Calculated properties

| Formula | Symmetry | Case | Theory | Remark | Result | experiment |
|---|---|---|---|---|---|---|
| Ac2BaGeSe2 | Pmma, orthorhombic | - | r2SCAN+rVV10 | - | formation energy per atom -1.86 eV per atom | - |
| HgPd4Sb12 | Im-3, cubic | - | r2SCAN+rVV10 | - | formation energy per atom -0.23 eV per atom | - |
| Mg13Cu2O16 | C2/m, monoclinic | - | r2SCANh | the magnetic order is undecided | total magnetic moment per atom 0.13 μB per atom | - |
| ZrMgCl6 | P-31c, trigonal | - | r2SCAN+rVV10 | - | crystal density 2.68 g/cm3; decomposition energy (negative if stable) -9 meV/atom; atomization energy per atom 4.15 eV per atom | - |
| Ni3In2Sb | Cmcm | - | r2SCAN | - | crystal density 8.52 g/cm3; decomposition energy (negative if stable) 70 meV/atom; atomization energy per atom 3.72 eV per atom; density of states at the Fermi energy 0.47 per eV per atom | - |
| AlNaO2 | P63/mmc, hexagonal | - | r2SCAN | - | crystal density 3.62 g/cm3; atomization energy per atom 5.37 eV per atom | AlNaO2 (β, Pna21): density = 2.74 g/cm³ |
| La4TlKO4Te3 | Cmmm, orthorhombic | - | r2SCAN | - | computed band gap Eg 0.72 eV | - |
| Zn3Sb2As2O6F6 | Fmm2, orthorhombic | - | r2SCAN+rVV10 | - | V/N 13.7 A^3/atom | - |
| Al2SbAs | Pmm2, orthorhombic | - | r2SCAN+rVV10 | - | bulk modulus 65 GPa | - |
| rutile GeO2 | P42/mnm, tetragonal | - | r2SCAN | - | crystal density 6.22 g/cm3; atomization energy per atom 5.00 eV per atom | density = 6.24 g/cm³ (tetragonal), cohesive energy = 4.9919 eV per atom (tetragonal, 0 K) |
| Ga11ZnN12 | P31m, trigonal | (0001) slab | r2SCAN | - | γ_surf 2.32 J/m² | - |
| Hf6CsTe2Se2 | P-4m2, tetragonal | - | r2SCAN+rVV10 | - | crystal density 8.80 g/cm3; decomposition energy (negative if stable) 34 meV/atom; atomization energy per atom 5.58 eV per atom; density of states at the Fermi energy 0.43 per eV per atom | - |